Computed values

orthorhombic titanium monosilicide in Pnma, Zn_Ti, rich limits set by the pure elements or spontaneous vacancies, ignoring other compounds by RPBE on r²SCAN geometries (remark: not checked against measurements) => dissolution energy of Zn from bulk Zn (Ti-rich) 3.06 eV, dissolution energy of Zn from bulk Zn (Si-rich) 1.58 eV
cubic ruthenium monosilicide in Pm-3m, Mn_Si by optB86b-vdW on r²SCAN geometries (remark: not checked against measurements; may not be converged with the cell's size) => solution energy of Mn relative to bulk Mn and bulk Si 0.55 eV
tetragonal titanium trialuminide in I4/mmm, S trapped at a vacancy of Al, the lowest of the inequivalent Al sites, S next to 4 Ti and 8 Al, including the vacancy's formation, S taken from H2S with release of H2, removed Al referred to the pure element by PBEsol on rescaled r²SCAN geometries (remark: not checked against measurements) => heat of solution without zero-point correction -0.19 eV, dissolution energy with r2SCAN zero-point correction -0.29 eV
amorphous HfO2 with one added Mn atom, charge +4, Fermi level at mid-gap, mean over cells' lowest sites by PBEsol on r²SCAN geometries (remark: not checked against measurements; a learned potential made the glass; the glass settled further in some cells) => formation energy in the Mn-rich limit (bulk Mn reference) 1.67 eV, solution energy relative to a free Mn atom -2.88 eV
TaC in Fm-3m, Fe on Ta's site, rich limits set by the pure elements or spontaneous vacancies, ignoring other compounds by RPBE on r²SCAN geometries (remark: not checked against measurements) => dissolution energy of Fe from bulk Fe (Ta-rich) 1.92 eV, dissolution energy of Fe from bulk Fe (C-rich) 1.51 eV
hexagonal titanium silicocarbide in P6_3/mmc, Ge_i by PBEsol on r²SCAN geometries (remark: not checked against measurements; it pushes an atom of Si off its site) => Ge defect formation energy (reference: elemental bulk Ge) 0.90 eV
tetragonal N3Ta4 in I4/mmm, Sb_i, vacancy-ordered rock-salt structure by optB86b-vdW on r²SCAN geometries (remark: not checked against measurements) => Sb defect formation energy (reference: elemental bulk Sb) 7.66 eV
an extra Ni atom in amorphous ZrO2, charge 0, mean over cells' lowest sites by r2SCAN meta-GGA (remark: not checked against measurements; a learned potential made the glass) => formation energy in the Ni-rich limit (bulk Ni reference) 1.46 eV, solution energy relative to a free Ni atom -3.13 eV